DFT results

Compound & Space group & System & Method & Remark & Result \\
\hline
HfMn$_4$P$_2$ & P4$_2$/mnm & (001)-oriented surface, slab thickness = 9.0 Å & DFT-HSE06 & doubtful: it includes the strain energy of another functional's geometry & surface energy σ 2.9 J/m^2 \\
TaMn$_2$S$_6$ & C2/m & neutral S vacancy (next to 3 Mn), 27-atom supercell & r²SCAN+rVV10 & - & density of states N(E) averaged over approximately E$_F$ ± 0.4 eV 0.339 states/eV per atom; spin polarization near the Fermi level -18.07 %; total magnetization of the cell 19.52 Bohr magnetons; maximum spin magnetic moment on a single atom 3.555 Bohr magnetons \\